{"compound": "anti-ThCr2Si2-type La2BiO2", "system": "substitutional Ca on the La site (Ca_La), 1 out of 10", "method": "r²SCAN", "lattice constant a [Å]": 4.051, "lattice constant c [Å]": 14.48, "mean distance from the doped site to its 4 nearest neighbours [Å]": 2.322, "change in volume per atom [%]": 0.452}